Computed values

When Sn$_{3}$Y$_{5}$Se (P6$_{3}$/mcm) is calculated with r2SCAN, the resistivity × MFP, worst axis is 57.9 ×10⁻¹⁶ Ω m² and the charge-current spin polarization P$_{j}$ is 13 %.

We ran r2SCAN on thorium disilicide (P6/mmm) and found that its resistivity × MFP, worst axis is 18.4 ×10⁻¹⁶ Ω m².

We ran r2SCAN on In$_{6}$Pt$_{4}$Sr (I$\bar{4}$2m) and found that its resistivity × MFP, worst axis is 32.6 ×10⁻¹⁶ Ω m².

We ran r2SCAN on ordered Hf$_{0.5}$Zr$_{0.5}$Pt (Amm2) and found that its resistivity × MFP, worst axis is 23.1 ×10⁻¹⁶ Ω m².

When Ti6IrP2 (P-62m) is calculated with r2SCAN, the resistivity × MFP, worst axis is 32.2 ×10⁻¹⁶ Ω m².

When AlGa$_{2}$Mg$_{2}$ (P4/mbm) is calculated with r2SCAN, the resistivity × MFP, worst axis is 10.8 ×10⁻¹⁶ Ω m².

We ran r2SCAN on AuPdRhPu (Pmmm) and found that its resistivity × MFP, worst axis is 37.6 ×10⁻¹⁶ Ω m².

When TiHfCSb (P6$_{3}$mc) is calculated with r2SCAN, the resistivity × MFP, worst axis is 17.3 ×10⁻¹⁶ Ω m².